Computed values

[PBEsol on HSE06 geometries] monoclinic InGaZnO4 (P2/m), interstitial F atom, Ga and Zn ordered in rows, charge 0, spin 1/2, about Cs symmetry, nucleus: Zn with 4 O at 1.96 to 1.99 Å, 3.53 Å from the atom with the most spin, mean of 2 alike: atomic spin population (Voronoi partitioning) = 0.011 electrons
[transition-state theory on rev-vdW-DF2//r2SCAN+rVV10] amorphous SiO2 with 4.1 OH per nm², reaction O-H* + Hf(MeCp)2Me(OMe) → O-Hf(MeCp)2(OMe)* + CH4 (Hf(MeCp)2Me(OMe) = methoxo(methyl)bis(methylcyclopentadienyl)hafnium), 1.45 nm² cell, gas at 10 Pa (remark: this method missed its lab check on sticking probabilities; a lower path may exist; one patch of a glass that a learned potential made; the reference surface relaxed to a lower form; the slab has a lower form; with estimated vibrations): Arrhenius activation energy for reaction from the adsorbed state (250 °C) = 0.66 eV, log10 of the rate constant from the adsorbed state in s⁻¹ at 250 °C = 6.0, log kb (base 10, backward reaction, s⁻¹) at 250 °C = -4.9, log10 of the reactive sticking probability at 250 °C = -0.9